polar orthorhombic (Pca21) Hf0.5Zr0.5O2 with Ca on 6.25% of the cation sites and compensating vacancies on 3.12% of the O sites ((001) film at +2% biaxial strain, one quasi-random Hf15Zr15Ca2O62 cell, uniform polarization reversal with oxygen crossing the cation planes, through Pbcm) was studied in HSE06 on r2SCAN+rVV10 geometries (remark: not checked against measurements), where its activation barrier for ferroelectric switching equals 174.4 meV per formula unit.
Pca2₁ HfO₂ with Al on 6.25% and Nb on 6.25% of the cation sites ((001)-oriented film at 0% epitaxial strain, biaxial, one Hf₂₈Al₂Nb₂O₆₄ special quasirandom structure, uniform switching in which polar layers become spacers and vice versa) was studied in DFT (PBEsol) (remark: not checked against measurements), where its activation barrier for ferroelectric switching equals 40.3 meV per formula unit, its ΔE(reversed − initial), same dopant site occupancy equals 8.8 meV per formula unit and its half the switched polarization along c equals 49.7 μC cm⁻².
Within DFT (LDA), Mg/Zr co-substituted wurtzite-type AlN with cation fractions x_Mg = 12.5% and x_Zr = 12.5% and the dopants fully segregated to every second cation plane normal to [0001] (mechanically free, Al₃₆Mg₆Zr₆N₄₈ cell, lowest of the unconstrained pathways found for reversing the polarization of 48 formula units) (remark: not checked against measurements) is found to have an activation barrier for ferroelectric switching of 73.2 meV per formula unit.
Within DFT (PBEsol), wurtzite-structure AlN with 6.25% anion-site occupancy by oxygen and 2.08% charge-compensating metal-site vacancies ((0001) film at -3% biaxial strain, Al47N45O3 cell, lowest unconstrained path found for polarization reversal in 48 formula units) (remark: not checked against measurements) is found to have an activation barrier for ferroelectric switching of 95.4 meV per formula unit.
wurtzite Zn₀.₆₇Mg₀.₃₃O alloyed with Sr at 4.17% of the cation sites (0 GPa, one Zn₃₀Mg₁₆Sr₂O₄₈ quasirandom supercell, lowest of the unconstrained ferroelectric switching paths found, 48 formula units) was studied in HSE06 on r2SCAN+rVV10 geometries (remark: not checked against measurements), where its activation barrier for ferroelectric switching equals 47.2 meV per formula unit.
Pca2₁ ZrO₂ with Mg on 3.12% and Mo on 3.12% of the cation sites (0 GPa, one Zr₃₀MgMoO₆₄ quasirandom supercell, lowest of the unconstrained ferroelectric switching paths found, 32 formula units) was studied in HSE06 on r2SCAN+rVV10 geometries (remark: not checked against measurements), where its activation barrier for ferroelectric switching equals 14.2 meV per formula unit.
polar orthorhombic (Pca21) ZrO2 with Ge on 6.25% of the cation sites and Sn on 6.25% of the cation sites (stress-free, one quasi-random Zr28Ge2Sn2O64 cell, uniform polarization reversal with oxygen crossing the cation planes, through Pbcm) was studied in r2SCAN+rVV10 (remark: not checked against measurements), where its activation barrier for ferroelectric switching equals 144.1 meV per formula unit, its ΔE(reversed − initial), same dopant site occupancy equals 0.1 meV per formula unit and its half the switched polarization along c equals 81.8 μC cm⁻².
wurtzite GaN alloyed with In at 16.7% of the cation sites ((0001) film, ε_xx = ε_yy = 0%, single SQS cell (Ga₄₀In₈N₄₈), lowest unconstrained switching pathway found, 48 f.u. switched) was studied in HSE06 on r2SCAN+rVV10 geometries (remark: not checked against measurements), where its activation barrier for ferroelectric switching equals 111.5 meV per formula unit.
polar orthorhombic (Pca21) ZrO2 ((101) film at +3% biaxial strain, lowest unconstrained path found for polarization reversal in 32 formula units) was studied in DFT (LDA) (remark: not checked against measurements), where its activation barrier for ferroelectric switching equals 10.0 meV per formula unit.
polar orthorhombic (Pca21) Hf0.5Zr0.5O2 with Sr on 3.12% of the cation sites and W on 3.12% of the cation sites (stress-free, one quasi-random Hf15Zr15SrWO64 cell, lowest unconstrained path found for polarization reversal in 32 formula units) was studied in DFT (PBEsol) (remark: not checked against measurements; its saddle is one of uniform reversal), where its activation barrier for ferroelectric switching equals 30.5 meV per formula unit.
wurtzite AlN alloyed with Y at 8.33% of the cation sites ((0001) film, ε_xx = ε_yy = +2%, single SQS cell (Al₄₄Y₄N₄₈), lowest unconstrained switching pathway found, 48 f.u. switched) was studied in DFT (LDA) (remark: not checked against measurements), where its activation barrier for ferroelectric switching equals 65.7 meV per formula unit.
Within r2SCAN+rVV10, wurtzite-structure GaN containing 12.5 at.% strontium and 12.5 at.% hafnium relative to total cations (0 GPa, one Ga₃₆Sr₆Hf₆N₄₈ quasirandom supercell, lowest of the unconstrained ferroelectric switching paths found, 48 formula units) (remark: not checked against measurements) is found to have an activation barrier for ferroelectric switching of 65.9 meV per formula unit.